DFT results

formula	case	theory	remark	result
amorphous InGaZnO_x (In/Ga/Zn molar ratio 1/1/4)	O atom (of those within 4 Å) whose 1s level changes most at interstitial H (charge -1)	r2SCAN	such values missed their lab check; a learned potential made the glass; some sites include a lasting rearrangement of the glass; most sites probably have a lower form	16-site mean of the magnitude of C_Q = eQV_zz/h for O-17 3.58 MHz; min abs(C_Q) of ¹⁷O over 16 sites 0.94 MHz; maximum magnitude of the ¹⁷O quadrupolar coupling constant C_Q over 16 sites 4.75 MHz; standard deviation (1σ) of the magnitude of the ¹⁷O quadrupolar coupling constant C_Q over 16 sites 1.09 MHz; mean absolute nuclear quadrupole coupling constant C_Q of oxygen-17 across the 3 sites bonded to 1 indium and 2 zinc neighbours 3.81 MHz; mean absolute nuclear quadrupole coupling constant C_Q of oxygen-17 across the 3 sites bonded to 1 indium and 3 zinc neighbours 3.33 MHz
amorphous In-Ga-Zn oxide (In:Ga:Zn = 4:1:1)	O atom (of those within 4 Å) whose 1s level changes most at an O vacancy (charge 0)	LAK on r2SCAN geometries	such values missed their lab check; a learned potential made the glass; some sites may ionize in a larger cell; some sites aren't minima in HSE06; some sites include a lasting rearrangement of the glass	12-site mean of the magnitude of C_Q = eQV_zz/h for O-17 3.32 MHz; min abs(C_Q) of ¹⁷O over 12 sites 0.99 MHz; maximum magnitude of the ¹⁷O quadrupolar coupling constant C_Q over 12 sites 5.47 MHz; standard deviation (1σ) of the magnitude of the ¹⁷O quadrupolar coupling constant C_Q over 12 sites 1.37 MHz
amorphous In-Ga-Zn oxide (In:Ga:Zn = 1:2:1)	hydroxyl's O at an O vacancy holding two H (charge +2)	r2SCAN	such values missed their lab check; a learned potential made the glass; some sites include a lasting rearrangement of the glass	4-site mean of the magnitude of C_Q = eQV_zz/h for O-17 6.09 MHz; min abs(C_Q) of ¹⁷O over 4 sites 5.33 MHz; maximum magnitude of the ¹⁷O quadrupolar coupling constant C_Q over 4 sites 6.78 MHz; standard deviation (1σ) of the magnitude of the ¹⁷O quadrupolar coupling constant C_Q over 4 sites 0.59 MHz
amorphous InGaZnO4 (a-InGaZnO4)	hydroxyl's O at interstitial H (charge -1; with two electrons trapped on metals)	HSE06 on r2SCAN geometries	such values missed their lab check; a learned potential made the glass; some sites may ionize in a larger cell; some sites aren't minima in HSE06; most sites include a lasting rearrangement of the glass; most sites are probably less stable than at charge +1	mean absolute nuclear quadrupole coupling constant C_Q of oxygen-17 across the 14 sites bonded to 1 indium and 2 zinc neighbours 5.63 MHz
amorphous indium-zinc oxide (1:3 In:Zn)	O atom (of those within 4 Å) whose 1s level changes most at an O vacancy (charge +2)	HSE06 on r2SCAN geometries	such values missed their lab check; a learned potential made the glass; some sites include a lasting rearrangement of the glass	16-site mean of the magnitude of C_Q = eQV_zz/h for O-17 3.07 MHz; min abs(C_Q) of ¹⁷O over 16 sites 2.04 MHz; maximum magnitude of the ¹⁷O quadrupolar coupling constant C_Q over 16 sites 5.22 MHz; standard deviation (1σ) of the magnitude of the ¹⁷O quadrupolar coupling constant C_Q over 16 sites 0.83 MHz; mean absolute nuclear quadrupole coupling constant C_Q of oxygen-17 across the 4 sites bonded to 2 indium and 2 zinc neighbours 2.77 MHz; mean absolute nuclear quadrupole coupling constant C_Q of oxygen-17 across the 6 sites bonded to 1 indium and 3 zinc neighbours 2.65 MHz
amorphous gallium-zinc oxide (1:1 Ga:Zn)	O atom (of those within 4 Å) whose 1s level changes most at an O vacancy holding one H (charge -1; with two electrons trapped on metals)	r2SCAN	such values missed their lab check; a learned potential made the glass; most sites are probably less stable than at charge +1	6-site mean of the magnitude of C_Q = eQV_zz/h for O-17 4.26 MHz; min abs(C_Q) of ¹⁷O over 6 sites 1.74 MHz; maximum magnitude of the ¹⁷O quadrupolar coupling constant C_Q over 6 sites 5.25 MHz; standard deviation (1σ) of the magnitude of the ¹⁷O quadrupolar coupling constant C_Q over 6 sites 1.29 MHz
amorphous In2O3 (a-In2O3)	O atom (of those within 4 Å) whose 1s level changes most at an O vacancy holding one H (charge +1)	LAK on r2SCAN geometries	such values missed their lab check; a learned potential made the glass; some sites include a lasting rearrangement of the glass	12-site mean of the magnitude of C_Q = eQV_zz/h for O-17 3.73 MHz; min abs(C_Q) of ¹⁷O over 12 sites 1.52 MHz; maximum magnitude of the ¹⁷O quadrupolar coupling constant C_Q over 12 sites 5.62 MHz; standard deviation (1σ) of the magnitude of the ¹⁷O quadrupolar coupling constant C_Q over 12 sites 1.36 MHz; size of the quadrupole coupling C_Q of ¹⁷O (mean over the 7 sites where it's bonded to 3 In) 4.74 MHz; size of the quadrupole coupling C_Q of ¹⁷O (mean over the 5 sites where it's bonded to 4 In) 2.32 MHz
amorphous indium-gallium oxide (3:1 In:Ga)	hydroxyl's O at an O vacancy holding two H (charge +2)	HSE06 on r2SCAN geometries	such values missed their lab check; a learned potential made the glass; some sites include a lasting rearrangement of the glass	4-site mean of the magnitude of C_Q = eQV_zz/h for O-17 5.35 MHz; min abs(C_Q) of ¹⁷O over 4 sites 4.53 MHz; maximum magnitude of the ¹⁷O quadrupolar coupling constant C_Q over 4 sites 6.21 MHz; standard deviation (1σ) of the magnitude of the ¹⁷O quadrupolar coupling constant C_Q over 4 sites 0.70 MHz
amorphous In-Ga-Zn oxide (In:Ga:Zn = 5:1:6)	O atom (of those within 4 Å) whose 1s level changes most at an O vacancy holding one H (charge -1; with two electrons trapped on metals)	LAK on r2SCAN geometries	such values missed their lab check; a learned potential made the glass; most sites may ionize in a larger cell; some sites aren't minima in HSE06; some sites include a lasting rearrangement of the glass; most sites are probably less stable than at charge +1	12-site mean of the magnitude of C_Q = eQV_zz/h for O-17 3.13 MHz; min abs(C_Q) of ¹⁷O over 12 sites 1.48 MHz; maximum magnitude of the ¹⁷O quadrupolar coupling constant C_Q over 12 sites 4.87 MHz; standard deviation (1σ) of the magnitude of the ¹⁷O quadrupolar coupling constant C_Q over 12 sites 1.09 MHz
amorphous InGaZnO_x (In/Ga/Zn molar ratio 2/1/1)	O atom (of those within 4 Å) whose 1s level changes most at an O vacancy holding two H (charge 0)	LAK on r2SCAN geometries	such values missed their lab check; a learned potential made the glass; some sites include a lasting rearrangement of the glass	6-site mean of the magnitude of C_Q = eQV_zz/h for O-17 2.41 MHz; min abs(C_Q) of ¹⁷O over 6 sites 1.43 MHz; maximum magnitude of the ¹⁷O quadrupolar coupling constant C_Q over 6 sites 3.36 MHz; standard deviation (1σ) of the magnitude of the ¹⁷O quadrupolar coupling constant C_Q over 6 sites 0.63 MHz
amorphous indium-gallium oxide (1:1 In:Ga)	O atom (of those within 4 Å) whose 1s level changes most at an O vacancy holding one H (charge +1)	LAK on r2SCAN geometries	such values missed their lab check; a learned potential made the glass; some sites include a lasting rearrangement of the glass	12-site mean of the magnitude of C_Q = eQV_zz/h for O-17 3.64 MHz; min abs(C_Q) of ¹⁷O over 12 sites 1.44 MHz; maximum magnitude of the ¹⁷O quadrupolar coupling constant C_Q over 12 sites 5.70 MHz; standard deviation (1σ) of the magnitude of the ¹⁷O quadrupolar coupling constant C_Q over 12 sites 1.49 MHz
amorphous InGaZnO_x (In/Ga/Zn molar ratio 1/3/6)	O atom (of those within 4 Å) whose 1s level changes most at an O vacancy holding one H (charge -1; with two electrons trapped on metals)	LAK on r2SCAN geometries	such values missed their lab check; a learned potential made the glass; some sites may ionize in a larger cell; some sites aren't minima in HSE06; some sites include a lasting rearrangement of the glass; most sites are probably less stable than at charge +1	12-site mean of the magnitude of C_Q = eQV_zz/h for O-17 3.00 MHz; min abs(C_Q) of ¹⁷O over 12 sites 0.95 MHz; maximum magnitude of the ¹⁷O quadrupolar coupling constant C_Q over 12 sites 4.96 MHz; standard deviation (1σ) of the magnitude of the ¹⁷O quadrupolar coupling constant C_Q over 12 sites 1.50 MHz
amorphous InGaZnO_x (In/Ga/Zn molar ratio 3/2/1)	hydroxyl's O at interstitial H (charge -1; with two electrons trapped on metals)	HSE06 on r2SCAN geometries	such values missed their lab check; a learned potential made the glass; some sites may ionize in a larger cell; some sites include a lasting rearrangement of the glass; most sites are probably less stable than at charge +1	8-site mean of the magnitude of C_Q = eQV_zz/h for O-17 5.61 MHz; min abs(C_Q) of ¹⁷O over 8 sites 4.36 MHz; maximum magnitude of the ¹⁷O quadrupolar coupling constant C_Q over 8 sites 6.44 MHz; standard deviation (1σ) of the magnitude of the ¹⁷O quadrupolar coupling constant C_Q over 8 sites 0.86 MHz
amorphous InGaZnO_x (In/Ga/Zn molar ratio 10/1/1)	hydroxyl's O at interstitial H (charge -1; with two electrons trapped on metals)	LAK on r2SCAN geometries	such values missed their lab check; a learned potential made the glass; most sites may ionize in a larger cell; some sites aren't minima in HSE06; most sites include a lasting rearrangement of the glass; most sites are probably less stable than at charge +1	17-site mean of the magnitude of C_Q = eQV_zz/h for O-17 6.06 MHz; min abs(C_Q) of ¹⁷O over 17 sites 5.06 MHz; maximum magnitude of the ¹⁷O quadrupolar coupling constant C_Q over 17 sites 7.35 MHz; standard deviation (1σ) of the magnitude of the ¹⁷O quadrupolar coupling constant C_Q over 17 sites 0.68 MHz; size of the quadrupole coupling C_Q of ¹⁷O (mean over the 4 sites where it's bonded to 2 In) 6.10 MHz; mean absolute nuclear quadrupole coupling constant C_Q of oxygen-17 across the 3 sites bonded to 2 indium and 1 zinc neighbours 5.90 MHz
amorphous Ga2O3 (a-Ga2O3)	O atom (of those within 4 Å) whose 1s level changes most at an O vacancy holding one H (charge -1; with two electrons trapped on metals)	LAK on r2SCAN geometries	such values missed their lab check; a learned potential made the glass; some sites include a lasting rearrangement of the glass; most sites are probably less stable than at charge +1	12-site mean of the magnitude of C_Q = eQV_zz/h for O-17 4.82 MHz; min abs(C_Q) of ¹⁷O over 12 sites 2.80 MHz; maximum magnitude of the ¹⁷O quadrupolar coupling constant C_Q over 12 sites 7.04 MHz; standard deviation (1σ) of the magnitude of the ¹⁷O quadrupolar coupling constant C_Q over 12 sites 1.10 MHz
amorphous indium-zinc oxide (5:1 In:Zn)	O atom (of those within 4 Å) whose 1s level changes most at interstitial H (charge -1)	HSE06 on r2SCAN geometries	such values missed their lab check; a learned potential made the glass; some sites include a lasting rearrangement of the glass; most sites probably have a lower form	8-site mean of the magnitude of C_Q = eQV_zz/h for O-17 3.35 MHz; min abs(C_Q) of ¹⁷O over 8 sites 1.84 MHz; maximum magnitude of the ¹⁷O quadrupolar coupling constant C_Q over 8 sites 5.93 MHz; standard deviation (1σ) of the magnitude of the ¹⁷O quadrupolar coupling constant C_Q over 8 sites 1.51 MHz; size of the quadrupole coupling C_Q of ¹⁷O (mean over the 3 sites where it's bonded to 3 In) 4.69 MHz; mean absolute nuclear quadrupole coupling constant C_Q of oxygen-17 across the 3 sites bonded to 3 indium and 1 zinc neighbours 2.78 MHz
amorphous InGaZnO_x (In/Ga/Zn molar ratio 1/3/2)	O atom (of those within 4 Å) whose 1s level changes most at an O vacancy (charge 0)	LAK on r2SCAN geometries	such values missed their lab check; a learned potential made the glass	mean absolute nuclear quadrupole coupling constant C_Q of oxygen-17 across the 3 sites bonded to 1 indium and 2 gallium neighbours 5.54 MHz; size of the quadrupole coupling C_Q of ¹⁷O (mean over the 3 sites where it's bonded to 1 In, 2 Ga and 1 Zn) 2.38 MHz
amorphous indium-gallium oxide (1:2 In:Ga)	O atom (of those within 4 Å) whose 1s level changes most at an O vacancy holding one H (charge -1; with two electrons trapped on metals)	LAK on r2SCAN geometries	such values missed their lab check; a learned potential made the glass; some sites may ionize in a larger cell; most sites are probably less stable than at charge +1	5-site mean of the magnitude of C_Q = eQV_zz/h for O-17 4.34 MHz; min abs(C_Q) of ¹⁷O over 5 sites 2.59 MHz; maximum magnitude of the ¹⁷O quadrupolar coupling constant C_Q over 5 sites 5.85 MHz; standard deviation (1σ) of the magnitude of the ¹⁷O quadrupolar coupling constant C_Q over 5 sites 1.30 MHz
amorphous gallium-zinc oxide (1:5 Ga:Zn)	hydroxyl's O at interstitial H (charge -1; with two electrons trapped on metals)	LAK on r2SCAN geometries	such values missed their lab check; a learned potential made the glass; some sites may ionize in a larger cell; most sites include a lasting rearrangement of the glass; most sites are probably less stable than at charge +1	8-site mean of the magnitude of C_Q = eQV_zz/h for O-17 5.52 MHz; min abs(C_Q) of ¹⁷O over 8 sites 4.63 MHz; maximum magnitude of the ¹⁷O quadrupolar coupling constant C_Q over 8 sites 7.03 MHz; standard deviation (1σ) of the magnitude of the ¹⁷O quadrupolar coupling constant C_Q over 8 sites 0.75 MHz
amorphous gallium-zinc oxide (2:1 Ga:Zn)	O atom (of those within 4 Å) whose 1s level changes most at an O vacancy holding one H (charge +1)	LAK on r2SCAN geometries	such values missed their lab check; a learned potential made the glass; some sites include a lasting rearrangement of the glass	6-site mean of the magnitude of C_Q = eQV_zz/h for O-17 4.44 MHz; min abs(C_Q) of ¹⁷O over 6 sites 2.36 MHz; maximum magnitude of the ¹⁷O quadrupolar coupling constant C_Q over 6 sites 6.09 MHz; standard deviation (1σ) of the magnitude of the ¹⁷O quadrupolar coupling constant C_Q over 6 sites 1.51 MHz
amorphous gallium-zinc oxide (5:1 Ga:Zn)	O atom (of those within 4 Å) whose 1s level changes most at an O vacancy holding one H (charge -1; with two electrons trapped on metals)	LAK on r2SCAN geometries	such values missed their lab check; a learned potential made the glass; most sites are probably less stable than at charge +1	6-site mean of the magnitude of C_Q = eQV_zz/h for O-17 4.25 MHz; min abs(C_Q) of ¹⁷O over 6 sites 2.12 MHz; maximum magnitude of the ¹⁷O quadrupolar coupling constant C_Q over 6 sites 5.44 MHz; standard deviation (1σ) of the magnitude of the ¹⁷O quadrupolar coupling constant C_Q over 6 sites 1.19 MHz
amorphous In-Ga-Zn oxide (In:Ga:Zn = 4:2:3)	hydroxyl's O at interstitial H (charge -1; with two electrons trapped on metals)	HSE06 on r2SCAN geometries	such values missed their lab check; a learned potential made the glass; most sites may ionize in a larger cell; some sites include a lasting rearrangement of the glass; most sites are probably less stable than at charge +1	23-site mean of the magnitude of C_Q = eQV_zz/h for O-17 5.36 MHz; min abs(C_Q) of ¹⁷O over 23 sites 2.44 MHz; maximum magnitude of the ¹⁷O quadrupolar coupling constant C_Q over 23 sites 7.27 MHz; standard deviation (1σ) of the magnitude of the ¹⁷O quadrupolar coupling constant C_Q over 23 sites 1.06 MHz; mean absolute nuclear quadrupole coupling constant C_Q of oxygen-17 across the 3 sites bonded to 1 gallium and 1 zinc neighbours 5.90 MHz; size of the quadrupole coupling C_Q of ¹⁷O (mean over the 4 sites where it's bonded to 2 In) 6.12 MHz
amorphous InGaZnO_x (In/Ga/Zn molar ratio 3/1/1)	hydroxyl's O at an O vacancy holding two H (charge +2)	r2SCAN	such values missed their lab check; a learned potential made the glass	4-site mean of the magnitude of C_Q = eQV_zz/h for O-17 5.45 MHz; min abs(C_Q) of ¹⁷O over 4 sites 4.66 MHz; maximum magnitude of the ¹⁷O quadrupolar coupling constant C_Q over 4 sites 6.08 MHz; standard deviation (1σ) of the magnitude of the ¹⁷O quadrupolar coupling constant C_Q over 4 sites 0.71 MHz
amorphous indium-zinc oxide (1:1 In:Zn)	hydroxyl's O at an O vacancy holding two H (charge +2)	r2SCAN	such values missed their lab check; a learned potential made the glass; some sites aren't minima in HSE06	4-site mean of the magnitude of C_Q = eQV_zz/h for O-17 5.03 MHz; min abs(C_Q) of ¹⁷O over 4 sites 3.98 MHz; maximum magnitude of the ¹⁷O quadrupolar coupling constant C_Q over 4 sites 5.76 MHz; standard deviation (1σ) of the magnitude of the ¹⁷O quadrupolar coupling constant C_Q over 4 sites 0.81 MHz